Simulation summary

The (100) surface of MgTaRh2 (space group I4/mmm) (6.3 Å film) was studied in HSE06 hybrid DFT, where its calculated energy band gap equals 0.00 eV.